We ran r2SCAN on MoNbGe<sub>2</sub> in No. 156 and found that its electron-phonon resistivity at 300 K is 49.5 micro-ohm cm. We ran PBEsol on Nb<sub>2</sub>VZrN<sub>4</sub> in No. 156 (on the lattice of ZrTaNb2N4) and found that its electron-phonon resistivity at 300 K is 36.7 micro-ohm cm. When Zn<sub>2</sub>Au<sub>2</sub>LaBa in No. 164 is calculated with PBEsol, the electron-phonon resistivity at 300 K is 28.1 micro-ohm cm. When CuInY in No. 107 is calculated with r2SCAN, the electron-phonon resistivity at 300 K is 24.6 micro-ohm cm. We ran PBEsol on V<sub>2</sub>LaSi<sub>2</sub>C in No. 123 and found that its electron-phonon resistivity at 300 K is 32.2 micro-ohm cm. We ran r2SCAN on InHf<sub>4</sub>GeN<sub>2</sub> in No. 187 and found that its electron-phonon resistivity at 300 K is 32.8 micro-ohm cm. When Au3Pd in P63/mmc is calculated with PBEsol, the electron-phonon resistivity at 300 K is 3.0 micro-ohm cm. When AuLuSi in No. 186 is calculated with PBEsol (remark: doubtful), the electron-phonon resistivity at 300 K is 73.9 micro-ohm cm.